Calculated properties

an isolated pair of neutral Pb and Bi atoms, lowest electronic state found, head-on collision, by centre-of-mass energy
functional: scalar-relativistic ωB97M-V
remark: not checked against measurements; lacks spin-orbit coupling, which matters here
r$_{min}$(E = 1 eV): 2.171 Å
r$_{min}$(E = 3 eV): 2.065 Å
r$_{min}$(E = 10 eV): 1.867 Å
r$_{min}$(E = 30 eV): 1.630 Å
r$_{min}$(E = 100 eV): 1.347 Å

free pair of neutral titanium and tin atoms, lowest electronic state found, head-on collision, vs. center-of-mass energy
functional: scalar-relativistic CCSD(T)
remark: not checked against measurements
r$_{min}$(E = 3 eV): 1.903 Å
r$_{min}$(E = 10 eV): 1.678 Å
r$_{min}$(E = 30 eV): 1.419 Å
r$_{min}$(E = 100 eV): 1.120 Å
r$_{min}$(E = 300 eV): 0.847 Å
r$_{min}$(E = 1000 eV): 0.607 Å

free pair of neutral nitrogen and arsenic atoms, lowest electronic state found, head-on collision, vs. center-of-mass energy
functional: scalar-relativistic r2SCAN
remark: not checked against measurements
r$_{min}$(E = 1000 eV): 0.3884 Å
r$_{min}$(E = 3000 eV): 0.2432 Å

an isolated pair of neutral Ca and Au atoms, lowest electronic state found, head-on collision, by centre-of-mass energy
functional: scalar-relativistic ωB97M-V
remark: not checked against measurements
r$_{min}$(E = 1 eV): 1.982 Å
r$_{min}$(E = 3 eV): 1.858 Å
r$_{min}$(E = 10 eV): 1.633 Å
r$_{min}$(E = 30 eV): 1.382 Å
r$_{min}$(E = 100 eV): 1.102 Å
r$_{min}$(E = 300 eV): 0.863 Å

free pair of neutral cadmium and gold atoms, lowest electronic state found, head-on collision, vs. center-of-mass energy
functional: scalar-relativistic LDA
remark: not checked against measurements
r$_{min}$(E = 1 eV): 2.036 Å
r$_{min}$(E = 3 eV): 1.932 Å
r$_{min}$(E = 10 eV): 1.749 Å
r$_{min}$(E = 30 eV): 1.531 Å
r$_{min}$(E = 100 eV): 1.258 Å
r$_{min}$(E = 300 eV): 1.003 Å

an isolated pair of neutral Mn and Tc atoms, lowest electronic state found, head-on collision, by centre-of-mass energy
functional: scalar-relativistic Hartree-Fock
remark: not checked against measurements
r$_{min}$(E = 10 eV): 1.649 Å
r$_{min}$(E = 30 eV): 1.285 Å
r$_{min}$(E = 100 eV): 1.013 Å
r$_{min}$(E = 300 eV): 0.799 Å
r$_{min}$(E = 1000 eV): 0.597 Å
r$_{min}$(E = 3000 eV): 0.4151 Å

free pair of neutral neon and silver atoms, lowest electronic state found, head-on collision, vs. center-of-mass energy
functional: scalar-relativistic LDA
remark: not checked against measurements
r$_{min}$(E = 1000 eV): 0.4876 Å
r$_{min}$(E = 3000 eV): 0.3199 Å

an isolated pair of neutral O and Fe atoms, lowest electronic state found, head-on collision, by centre-of-mass energy
functional: scalar-relativistic CCSD(T)
remark: not checked against measurements
r$_{min}$(E = 1000 eV): 0.3757 Å
r$_{min}$(E = 3000 eV): 0.2335 Å

free pair of neutral carbon and lanthanum atoms, lowest electronic state found, head-on collision, vs. center-of-mass energy
functional: scalar-relativistic PBE0
remark: not checked against measurements
r$_{min}$(E = 1 eV): 1.433 Å
r$_{min}$(E = 3 eV): 1.386 Å
r$_{min}$(E = 10 eV): 1.275 Å
r$_{min}$(E = 30 eV): 1.114 Å
r$_{min}$(E = 100 eV): 0.883 Å
r$_{min}$(E = 300 eV): 0.651 Å

free pair of neutral chlorine and cadmium atoms, lowest electronic state found, head-on collision, vs. center-of-mass energy
functional: scalar-relativistic ωB97M-V
remark: not checked against measurements
r$_{min}$(E = 1000 eV): 0.573 Å
r$_{min}$(E = 3000 eV): 0.3886 Å

free pair of neutral manganese and gallium atoms, lowest electronic state found, head-on collision, vs. center-of-mass energy
functional: scalar-relativistic ωB97M-V
remark: not checked against measurements
r$_{min}$(E = 1 eV): 2.041 Å
r$_{min}$(E = 3 eV): 1.802 Å
r$_{min}$(E = 10 eV): 1.520 Å
r$_{min}$(E = 30 eV): 1.266 Å
r$_{min}$(E = 100 eV): 0.990 Å
r$_{min}$(E = 300 eV): 0.754 Å

free pair of neutral copper and gallium atoms, lowest electronic state found, head-on collision, vs. center-of-mass energy
functional: scalar-relativistic ωB97M-V
remark: not checked against measurements
r$_{min}$(E = 1 eV): 1.743 Å
r$_{min}$(E = 3 eV): 1.642 Å
r$_{min}$(E = 10 eV): 1.456 Å
r$_{min}$(E = 30 eV): 1.239 Å
r$_{min}$(E = 100 eV): 0.997 Å
r$_{min}$(E = 300 eV): 0.779 Å